Simulation summary

GGA-PBE run on PtCu6 (space group C2/m), (100) surface, 4.3 Å film finished: density of states within about 0.2 eV of the Fermi level = 0.390 states/eV per atom
DFT-LDA run on NiPdGeSi (space group P2_1/m, monoclinic), (001) surface, film 12.0 angstroms in thickness finished: density of states within about 0.2 eV of the Fermi level = 0.392 states/eV per atom
GGA-PBE run on AlTb3 (space group Pm-3m, cubic), (111) surface, film 5.5 angstroms in thickness finished: density of states within about 0.2 eV of the Fermi level = 4.350 states/eV per atom, spin polarisation near the Fermi level = -68.20 %, largest spin moment on one atom = 5.760 μB
WC run on Pd, (001) film, about 10 Å thick, with Ir for the outermost Pd finished: density of states within about 0.2 eV of the Fermi level = 1.638 states/eV per atom
GGA-PBEsol run on CdAg2Li (space group Fm-3m, cubic), (110) surface, film 4.6 angstroms in thickness (remark: doubtful) finished: density of states within about 0.2 eV of the Fermi level = 0.368 states/eV per atom
MS2 run on Hf3Ge2 (space group P4/mbm), (100) surface, 7.1 Å film finished: density of states within about 0.2 eV of the Fermi level = 1.035 states/eV per atom
GGA-PBE run on fcc iridium finished: density of states within about 0.2 eV of the Fermi level = 0.973 states/eV per atom, mean Fermi velocity = 7.545 10⁵ m/s
GGA-PBEsol run on MoNb (space group Cmmm, orthorhombic), (100) surface, film 6.5 angstroms in thickness finished: density of states within about 0.2 eV of the Fermi level = 1.922 states/eV per atom
r²SCAN run on titanium monosilicide (space group Cmmm, orthorhombic), (010) surface, film 12.3 angstroms in thickness finished: density of states within about 0.2 eV of the Fermi level = 0.632 states/eV per atom
PW91 run on hcp Pb (space group P63/mmc), (0001) surface, 11.7 Å film finished: density of states within about 0.2 eV of the Fermi level = 0.524 states/eV per atom
r2SCAN+rVV10 run on Al2RhCo (space group P4/mmm, tetragonal) finished: density of states within about 0.2 eV of the Fermi level = 0.269 states/eV per atom, mean Fermi velocity = 4.845 10⁵ m/s, spin polarisation near the Fermi level = 48.47 %, largest spin moment on one atom = 0.649 μB
GGA-PBE run on rutile WO2 (space group P42/mnm), (100) surface, 10.0 Å film finished: density of states within about 0.2 eV of the Fermi level = 0.350 states/eV per atom